{"compound": "CaHf8Li3N16Zr4", "space_group": "I4/mmm", "method": "DFT (r2SCAN)", "enthalpy of formation [eV/atom]": -1.8}
{"compound": "O7Se3Si2Sm4", "space_group": "I41/amd", "method": "r2SCANh", "enthalpy of formation [eV/atom]": -3.2}
{"compound": "FeMnNS", "space_group": "Pna21", "method": "DFT (r2SCAN)", "enthalpy of formation [eV/atom]": -0.6}
{"compound": "Hg2SiTe4", "space_group": "I-4", "method": "r2SCAN+rVV10", "enthalpy of formation [eV/atom]": -0.1}
{"compound": "In5O2", "space_group": "P-3m1", "method": "DFT (r2SCAN)", "enthalpy of formation [eV/atom]": -0.8}
{"compound": "ordered CdSiAs0.5P1.5", "space_group": "C2", "method": "DFT (r2SCAN)", "enthalpy of formation [eV/atom]": -0.3}
{"compound": "BRe2Ta", "space_group": "I-4", "method": "DFT (r2SCAN)", "enthalpy of formation [eV/atom]": -0.3}
{"compound": "N4OsTc7", "space_group": "P-3m1", "method": "DFT (r2SCAN)", "enthalpy of formation [eV/atom]": -0.1}
{"compound": "AgBa2P", "space_group": "R-3m", "method": "r2SCAN+rVV10", "enthalpy of formation [eV/atom]": -0.8}
{"compound": "InLi2Pt", "space_group": "F-43m", "method": "DFT (r2SCAN)", "enthalpy of formation [eV/atom]": -0.6}
{"compound": "Al2O12Si3Sr3", "space_group": "Ia-3d", "method": "r2SCAN0", "enthalpy of formation [eV/atom]": -3.3}
{"compound": "ordered YSe0.75S0.25", "space_group": "P4/mmm", "method": "r2SCAN+rVV10", "enthalpy of formation [eV/atom]": -2.1}
{"compound": "SeS", "space_group": "P3121", "method": "DFT (r2SCAN)", "enthalpy of formation [eV/atom]": 0.1}
{"compound": "wurtzite BeTe", "space_group": "P63mc", "method": "r2SCAN+rVV10", "enthalpy of formation [eV/atom]": -0.5}
{"compound": "Mg3Mn2O18Pt4Sr3", "space_group": "C2/m", "method": "DFT (r2SCAN)", "enthalpy of formation [eV/atom]": -2.0}
{"compound": "ordered Hf0.875Zr0.125O2", "space_group": "P-1", "method": "DFT (r2SCAN)", "enthalpy of formation [eV/atom]": -3.8}